Simulation summary

the study of a defect in HSE06 (with r²SCAN's lattice and size correction) gives an Y-for-Ca substitution (Y<sub>Ca</sub>) in Ca<sub>11</sub>Al<sub>14</sub>O<sub>32</sub> (C2, no. 5) a donor level below the CBM (HSE06) of 0.25 eV and a HSE06 trap depth of the deepest defect level, relative to the nearest band edge of 0.25 eV.